Simulation summary

When Co3Ge7 (Im-3m) is calculated with r²SCAN (remark: metallic, and in good metals electrons carry most of the heat), the Wiedemann–Franz electronic thermal conductivity at 300 K is 15 W/mK, the K/μ is 1.77, the longitudinal speed of sound is 5.55 km/s, the sound velocity v_T (shear mode) is 3.15 km/s, the mean sound velocity v_m is 3.50 km/s, the Debye temperature θ_D is 428 K and the minimal lattice thermal conductivity (k_min) is 1.1 W/mK.